DFT results

Hf(NMe2)4 adsorbed on W(110), with half a layer of O in threefold hollows (2×1), coverage 0.88 × 10¹⁴ cm⁻², molecular state by vdW-DF2 (remark: partly dissociated, with a bond stretched by over 18%; at best metastable, as a reacted form is lower in r2SCAN+rVV10) -> shortest bond from adsorbate Hf to surface O 2.28 Å
Hf(NEt2)4 adsorbed on amorphous Al2O3 with 7.2 OH per nm², coverage 0.45 × 10¹⁴ cm⁻², molecular state by r2SCAN+rVV10 (remark: one small patch, and a learned potential made the glass; the surface is metastable, as it has a lower form; at best metastable, as a reacted form is lower in r2SCAN+rVV10) -> shortest bond from adsorbate Hf to surface O 2.31 Å, minimum H-bond length, surface O-H···N (H···acceptor distance) 1.89 Å, largest change in Hf-N bond length on adsorption 0.106 Å